## Cd1 Ge2 O10 Si2 Zn1 (C2)
DFT-HSE06 results
remark: doubtful: it includes the strain energy of another functional's geometry
mixing enthalpy with respect to C2/c CdSiGeO₅ and C2/c ZnSiGeO₅: 25.99 meV atom⁻¹